DFT results

HfO$_{2}$-on-silicon system with (001) substrate orientation, O atom (bonded to 2 Si at 1.72 to 1.77 Å and 1 Hf at 2.49 Å; 2.3 Å from the defect's centre; 0.6 Å into the amorphous HfO2 from the interface) at an O vacancy (charge 0; 1.0 Å into the amorphous HfO2 from the interface) in a stack by r²SCAN ΔSCF on HSE06 geometries (remark: atoms' shifts narrowly missed their lab check; one small model of the interface) -> core-level O 1s binding-energy shift (relative to the mean line inside the amorphous HfO2 without the defect) 1.28 eV
zircon (ZrSiO$_{4}$), point defect $\mathrm{Fe_{Si}}$ by r²SCAN -> unpaired electrons (charge +2) 2, unpaired electrons (charge +1) 3, unpaired electrons (charge 0) 4, unpaired electrons (charge -1) 5, unpaired electrons (charge -2) 4, local moment on the Fe atom (charge +2, in its PAW sphere) 1.31 μB
AlN, point defect $\mathrm{Co_{Al}}$, charge +1, spin 5/2, about C3v symmetry, nucleus: Co with 4 N at 1.90 Å, part of the defect and with the most spin by HSE (remark: not checked against measurements) -> quadrupole coupling eQVzz/h of ⁵⁹Co 13.7 MHz, field-gradient asymmetry η 0.00
Mg diffusion in bulk Ru by GGA-PBEsol (remark: the same calculation in r2SCAN missed its lab check) -> energy of the substitutional Mg above the most stable state of Mg there 0.00 eV, energy of the pair of substitutional Mg and a vacancy on Ru sites above the most stable state of Mg there 2.73 eV
SiHCl$_{3}$* dissociation to SiHCl$_{2}$* + Cl* on the (110) face of Si-terminated Mo$_{3}$Si carrying 3.7 N(CH$_{3}$)$_{2}$ per nm², 1.35 nm² of surface per periodic cell by rev-vdW-DF2 (remark: this method missed its lab check on clean surfaces' barriers; the layer rearranges into a higher form than its reference, and a lower one may exist; the barrier may be too high, as the path starts above the reactants' lowest state; the search may have missed a lower arrangement of the layer; a lower path may have been missed; DFT didn't follow the whole path) -> reverse activation barrier from the separately adsorbed products 2.10 eV
a bilayer of PtSSe (Se-Pt-S from the bottom) on SnS2 sliding from AbC AbC to AbC BcA stacking, sites lettered from the bottom, anions in capitals, strained to a common lattice by r²SCAN+rVV10 (remark: not checked against measurements) -> lattice constant 3.630 Å, biaxial strain of the SnS2 layer -0.69 %, biaxial strain of the PtSSe (Se-Pt-S from the bottom) layer 0.65 %, magnitude of the electrostatic potential step across a lone PtSSe layer on this lattice 0.736 V, change in the electrostatic potential step (vacuum above minus below) 82.0 mV, switchable 2D polarization (half the magnitude of the change in the vertical dipole per area) 0.363 pC/m
aqueous cleavage of the Si-O bond of Si-OH at a corner of the cube Si8O12, whose other corners bear H (a cluster model of SiO2) by water (helped by H3PO4), 1 M etchant, 3 more waters treated explicitly, associative channel by ωB97M-V/SMD//B3LYP-D4 (remark: this method missed its lab check; the change with temperature is unreliable) -> Gibbs energy barrier at 80 °C (largest rise from the reactants or any minimum reached first) 98.6 kJ/mol, log10 of the Eyring rate per bond in s⁻¹ (80 °C, 1 mol/L of etchant) -1.7, Gibbs energy barrier at 160 °C (largest rise from the reactants or any minimum reached first) 117.3 kJ/mol, log10 of the Eyring rate per bond in s⁻¹ (160 °C, 1 mol/L of etchant) -1.2
amorphous indium gallium zinc oxide with an atomic ratio of In:Ga:Zn = 3:2:1, O atom (bonded to 2 In, 1 Ga and 1 Zn; 3.79 Å from the defect) at an O vacancy with one H 2.0 Å away (charge -1; as H on metal; the missing O was bonded to 3 In and 1 Ga; the metals nearest to the vacant site are Ga at 1.8 Å, In at 1.8 Å, In at 2.2 Å, In at 2.4 Å and Ga at 3.8 Å) by r²SCAN (remark: not checked against measurements; a learned potential made the glass; it may ionize in a larger cell; metals trap two of the electrons, and in HSE06 such forms are almost never as stable as charge +1; without the cell's charged background, about 0.2 eV higher per unit of positive charge; with the core hole its sign may differ) -> initial-state O 1s binding-energy shift (relative to its element's mean in the defect-free film) 0.17 eV, initial-state O 1s binding-energy shift (relative to the same atom without the defect) -0.22 eV
diamond (Fd-3m) with Sb_C defects at a concentration of 1.4×10²¹ cm⁻³ (site fraction 0.781%), neutral dopants in a periodic supercell, undoped r2SCAN lattice parameters, without SOC by LAK on r²SCAN geometries (remark: not checked against measurements) -> Fermi level above the conduction band edge 0.260 eV
α-cristobalite SiO$_{2}$(101) surface with 4.9 single silanol groups/nm², reaction O-GaMe2* + iPrOH → O-GaMe(OiPr)* + CH4 (co-reactant's ligand exchange; following O-H* + GaMe3 → O-GaMe2* + CH4; the grafted Ga is bonded to one O and one OH of the surface), calculated in a cell of 1.63 square nanometers by r²SCAN+rVV10 (remark: this method missed its lab check on barriers) -> activation barrier (from the adsorbed state) 1.16 eV, transition-state energy (relative to the separated reactants) 0.12 eV, reverse barrier (from the adsorbed products) 1.05 eV
m-ZrO$_{2}$, $\mathrm{Ga_{Zr}}$-$\mathrm{Cl_{O}}$, charge -1, spin 1/2, on the O site with 3 Zr at a mean 2.09 Å, about C1 symmetry, nucleus: Zr with 7 O at 2.05 to 2.30 Å, 3.29 Å from the atom with the most spin by DD-PBE0 on HSE06 geometries (remark: not checked against measurements; this charge is never the stable one) -> quadrupole coupling eQVzz/h of ⁹¹Zr -21.6 MHz
monoclinic HfO$_{2}$, $\mathrm{H_{i}}$-$\mathrm{Va_{Hf}}$, μ$_{tot}$(q = +1) = 0 μB, μ$_{tot}$(q = 0) = 1 μB, q = +1 in a metastable atomic configuration by HSE (remark: may be a broken-symmetry spin state; the host also self-traps holes; from an extrapolated curve; such barriers missed their lab check, and real ones can be far lower) -> classical capture barrier from the configuration-coordinate curves (hole capture at charge 0) 0.15 eV, Marcus capture barrier (hole capture at charge 0) 0.16 eV